Simulation summary

[HSE06] orthorhombic C2A (Ca2Al2O5) (space group Ima2), Al-site Nb (4-fold site), 1 in 8: unit-cell parameter a = 14.77 Å, lattice parameter b = 5.335 Å, c lattice constant = 5.283 Å, mean dopant–neighbour distance over the 4 closest atoms = 1.938 Å, relative change in volume per atom = 2.466 %
[r2SCAN] tetragonal intermetallic MgHfZrZn (space group P4mm), Hf-site Ta, 1 in 8: unit-cell parameter a = 3.100 Å, c lattice constant = 8.301 Å, mean dopant–neighbour distance over the 12 closest atoms = 3.118 Å, relative change in volume per atom = -1.187 %
[r2SCAN] trigonal CV2 (space group P-3m1), C-site Ge, 1 in 9: unit-cell parameter a = 2.930 Å, c lattice constant = 4.534 Å, mean dopant–neighbour distance over the 6 closest atoms = 2.268 Å, relative change in volume per atom = 4.472 %
[r2SCAN] AgAl4 (space group C2/m): unit-cell parameter a = 8.989 Å, lattice parameter b = 4.037 Å, c lattice constant = 6.361 Å
[r2SCAN+D3(BJ)] triclinic niobium tungsten sulfide NbWS4 (space group P1): unit-cell parameter a = 5.640 Å, lattice parameter b = 6.334 Å, c lattice constant = 6.527 Å
[r2SCAN] orthorhombic lanthanum iridium rhodium germanide La2Ir4RhGe3 (space group C222): unit-cell parameter a = 6.003 Å, lattice parameter b = 6.004 Å, c lattice constant = 10.37 Å
[r2SCAN] rhombohedral gold gallium sulfide AuGaS2 (space group R-3m), S-site Br, 25% Br: unit-cell parameter a = 3.682 Å, c lattice constant = 22.51 Å, mean dopant–neighbour distance over the 4 closest atoms = 2.791 Å, relative change in volume per atom = 9.250 %
[PBEsol] triclinic Sn3Ge2Si2 (space group P1): unit-cell parameter a = 4.218 Å, lattice parameter b = 9.420 Å, c lattice constant = 10.34 Å